DFT results

formula; symmetry; system; method; remark; result
low-density non-crystalline InGaZnO4 (mass density 4.75 g/cm³); -; "In atom (neighbours O at 1.97, 2.03, 2.08 and 2.22 Å; nearest metal Zn at 2.90 Å; 2.39 Å from the defect) at an O vacancy holding two H (charge +1; as two H on metals; the missing O was bonded to 2 In and 1 Ga; nearest metals Ga at 1.7 Å, In at 2.0 Å, In at 2.4 Å, Ga at 3.3 Å and Zn at 3.9 Å)"; LAK on r2SCAN geometries; "a learned potential made the glass; the structure isn't a minimum in HSE06; the isotropic part lacks core polarization; this form is never the stable one in HSE06"; "isotropic ¹¹⁵In HFCC -46.2 MHz; principal hyperfine parameter Aii of ¹¹⁵In (smallest in magnitude) -44.0 MHz; second-strongest principal hyperfine coupling to the indium-115 nucleus -44.5 MHz; largest-magnitude principal value of the ¹¹⁵In hyperfine tensor -50.2 MHz"
Rh2BaGe2; No. 139; r2SCAN-relaxed structure; LAK + Boltzmann transport with a constant mean free path; "the same calculation in r2SCAN missed its lab check; the mean Hall coefficient's sign depends on the scattering that is assumed"; "ordinary Hall coefficient R0 at 295 K in a weak field parallel to a (negative for electron-like carriers) 8.07 ×10⁻¹⁰ m³/C; normal Hall coefficient at 295 K in a weak magnetic field parallel to c (negative for n-type conduction) -18.2 ×10⁻¹⁰ m³/C; orientation-averaged normal Hall coefficient at 295 K (low field, negative for n-type conduction) -0.700 ×10⁻¹⁰ m³/C"